Simulation summary

Crystal & Case & Functional & Remark & Result \\
\hline
Ru(Me-amd)2(CO)2 adsorbed on Ru(0001) & Me-amd: N,N'-dimethylacetamidinate & rev-vdW-DF2 & - & intra-adsorbate C–C bond length 1.50 angstrom; longest Ru–C bond in the adsorbed species 2.06 angstrom; longest C–O bond in the adsorbed species 1.27 angstrom \\
Rh(111) with adsorbed CH3CH2CH3 & - & rev-vdW-DF2 & - & intra-adsorbate C–C bond length 1.52 angstrom \\
amidinate species AlH(Me-amd) adsorbed on a (111)-oriented nickel surface & Me-amd: N,N'-dimethylacetamidinate & rev-vdW-DF2 & some starts fell apart, so it may be short-lived & intra-adsorbate C–C bond length 1.51 angstrom; internal Al-H bond length of the adsorbate 1.59 angstrom \\